Simulation summary

rev-vdW-DF2 predicts that Nb(110) with one Nb atom 2.2 Å below the surface replaced by Al (remark: this method missed its lab check on pure metals) has a substitution energy (Al taken from solid Al, Nb returned to solid Nb) of -0.42 eV and a segregation energy (from the like site 4.6 Å deep, negative if this site is favored) of 0.27 eV.
RPBE on r²SCAN geometries gives Ir on Ru's site in amorphous Ru50Ti50 (mean over sites) (remark: not checked against measurements; a learned potential made the glass) a substitution energy (against bulk Ir and bulk Ru) of -0.63 eV.
r²SCAN+rVV10 on rescaled rev-vdW-DF2 geometries gives stepped Rh(211) with one Rh atom at a depth of 0.7 Å replaced by Pt (remark: the same calculation in rev-vdW-DF2 missed its lab check on pure metals; the slab may have a lower magnetic state) a substitution energy (Pt taken from solid Pt, Rh returned to solid Rh) of -0.39 eV and a segregation energy (from the like site 4.5 Å deep, negative if this site is favored) of -0.32 eV.
RPBE on rescaled rev-vdW-DF2 geometries gives O in place of one Si atom 4.6 Å below the Si/Ti-terminated C54-TiSi2(131) surface (axes a < b < c, O relaxes off the site) (remark: the same calculation in rev-vdW-DF2 missed its lab check on pure metals) a substitution energy (O taken from gaseous H2O minus H2, Si returned to solid Si) of 2.13 eV.
BEEF-vdW on rescaled rev-vdW-DF2 geometries gives Si-terminated IrSi(011) with one Si atom in the surface plane replaced by Ag (lattice parameters b < a < c) (remark: the same calculation in rev-vdW-DF2 missed its lab check on pure metals) a substitution energy (Ag taken from solid Ag, Si returned to solid Si) of 1.67 eV.
RPBE on rescaled rev-vdW-DF2 geometries gives one N atom filling a single Mo vacancy 1.1 Å beneath the Si-terminated (112) facet of tetragonal-phase MoSi₂ (off-site relaxation of N) (remark: the same calculation in rev-vdW-DF2 missed its lab check on pure metals) a substitution energy (N taken from gaseous NH3 minus 3/2 H2, Mo returned to solid Mo) of 3.35 eV and a segregation energy (from the like site 5.0 Å deep, negative if this site is favored) of -1.96 eV.
BEEF-vdW on rescaled rev-vdW-DF2 geometries gives Mo in place of one W atom 1.5 Å below the W(100) surface (remark: the same calculation in rev-vdW-DF2 missed its lab check on pure metals) a substitution energy (Mo taken from solid Mo, W returned to solid W) of -0.05 eV and a segregation energy (from the like site 4.6 Å deep, negative if this site is favored) of 0.00 eV.
BEEF-vdW on rescaled rev-vdW-DF2 geometries gives Ta(110) with one Ta atom 4.6 Å below the surface replaced by Sn (remark: the same calculation in rev-vdW-DF2 missed its lab check on pure metals) a substitution energy (Sn taken from solid α-Sn, Ta returned to solid Ta) of -0.06 eV.